Computed values

Compound	Case	Theory	Remark	Work function change upon coating [eV]
pristine NiAl(110)	ordered monolayer of the phosphonic acid C11H23O3P (R-PO(OH)2 → RPO3H* + ½ H2, R = undec-10-enyl), 4.33 × 10¹⁴ molecules/cm², 1 per cell	optB88-vdW on rev-vdW-DF2 geometries	this kind of calculation missed its lab check; such changes were mostly too negative; noisy by about 0.05 eV	-1.60
pristine (111) facet of Ni	ordered monolayer of the carboxylic acid C12H24O2 (R-COOH → RCOO* + ½ H2, R = undecyl), 5.5 × 10¹⁴ molecules/cm², 2 per cell	r²SCAN+rVV10 on rev-vdW-DF2 geometries	this kind of calculation missed its lab check; such changes were mostly too negative	-1.34